Calculated properties

formula & case & method & remark & result \\
\hline
AlH(iPr-amd) adsorbed on Co(0001) & iPr-amd: N,N'-diisopropylacetamidinate & rev-vdW-DF2 & some starts fell apart, so it may be short-lived & Al-H bond length within the adsorbate 1.59 Å \\
AlH(CH$_{3}$)I/Al$_{3}$Ta(110) (Al-terminated) & - & rev-vdW-DF2 & - & Al-H bond length within the adsorbate 1.81 Å; Al-I bond length within the adsorbate 2.78 Å \\